Calculated properties

Within r2SCAN, Hf6Al6N in Fd-3m is found to have a volume of 17.1 Å³/atom.

Within r2SCAN+rVV10, Ca3SnTe4 in P4/mmm is found to have a bulk modulus of 43 GPa.

Within r2SCAN, Ni7AlP2 in I4/mmm is found to have a volume of 11.4 Å³/atom.

Within r2SCAN+rVV10, KAuCl2 in R-3m is found to have a mean Bader charge (K) of 0.87 e, a mean Bader charge (Au) of 0.28 e and a mean Bader charge (Cl) of -0.58 e.

Within r2SCAN+rVV10, C6H5FN2O4 in Pc is found to have a nearest neighbours (H–O) of 1.01 Å, a nearest neighbours (H–N) of 1.03 Å, a nearest neighbours (C–H) of 1.08 Å, a nearest neighbours (C–O) of 1.22 Å, a nearest neighbours (C–F) of 1.33 Å and a nearest neighbours (C–N) of 1.36 Å.

YNiC2 in Amm2 was studied in r2SCAN, where its field gradient Vzz (C) equals -2.87 ×10²¹ V/m² and its field gradient's asymmetry (C) equals 0.28.

Au12Zn3In in P4/mmm was studied in r2SCAN, where its plasma frequency equals 7.19 eV, its rms Fermi velocity equals 10.4 ×10⁵ m/s, its resistivity times mean free path equals 10.4 ×10⁻¹⁶ Ω m², its lowest plasma frequency equals 6.53 eV, its highest plasma frequency equals 7.49 eV and its resistivity times mean free path along best axis equals 9.75 ×10⁻¹⁶ Ω m².

Within r2SCAN, Ba6Ag5Bi in Immm is found to have a colour CIELAB (L*) of 69, a colour CIELAB (a*) of 4, a colour CIELAB (b*) of -7 and a colour CIELAB (C*) of 8.

Within r2SCAN+rVV10, KZnCrTe3 in P2_1/m is found to have an energy above hull of 25 meV/atom, a cohesive energy of 3.00 eV/atom, a density of 5.06 g/cm³ and a formation energy with spin-orbit coupling of -0.685 eV/atom.

zinc chromite (ZnCr2O4) in P1 was studied in r2SCAN+U, where its magnetic moment equals 0.00 μB/atom.

Ba3CaZn2 in P4mm was studied in r2SCAN, where its elastic constant (C11) equals 32.8 GPa, its elastic constant (C12) equals 11.1 GPa, its elastic constant (C13) equals 8.8 GPa, its elastic constant (C33) equals 25.0 GPa, its elastic constant (C44) equals 8.7 GPa and its elastic constant (C66) equals 13.9 GPa.

Within r2SCAN shifted to the HSE06 gap, Sr3ZnPdO6 in R-3c is found to have a refractive index at long wavelengths of 2.11, an electronic permittivity of 4.44, a refractive index at 589 nm of 2.18, a birefringence at long wavelengths of 0.100, a birefringence at 589 nm of 0.114 and a Abbe number of 21.